First-principles data

beta-Ga₂O₃, Pdᵢ by r2SCAN with HSE06 band edges (remark: a lower state may be missing; less sure for a partly filled d or f shell; an unsure finite-size correction; the host's gap may be too narrow) -> transition level above valence band (+4/+2) 1.27 eV, transition level below conduction band (+4/+2) 2.93 eV
c-Si, (Fᵢ–Fᵢ) defect complex, in its lowest form at each charge by DFT-r2SCAN (remark: the pair may not be bound; one charge would lose its carrier to a band) -> transition level above valence band (+2/0) -0.26 eV, pressure coefficient of the transition level's height above the valence band (+2/0) -34 meV/GPa, pressure coefficient of the transition level's depth below the conduction band (+2/0) 17 meV/GPa
CO on Te's site in free-standing monolayer 2H-MoTe2 by r2SCAN+rVV10 (remark: such values missed their lab check) -> transition level above valence band (+1/0) -0.16 eV, transition level below conduction band (+1/0) 1.33 eV, transition level relative to the vacuum level (+1/0) -5.23 eV, transition level above valence band (0/-1) 0.90 eV, transition level below conduction band (0/-1) 0.27 eV, transition level relative to the vacuum level (0/-1) -4.18 eV
substitutional S on the Ga site in freestanding GaS monolayer by dielectric-dependent range-separated hybrid r2SCAN (remark: such values missed their lab check) -> transition level above valence band (+1/0) 1.07 eV, transition level below conduction band (+1/0) 3.22 eV, transition level relative to the vacuum level (+1/0) -6.26 eV, transition level above valence band (0/-1) 1.73 eV, transition level below conduction band (0/-1) 2.56 eV, transition level relative to the vacuum level (0/-1) -5.60 eV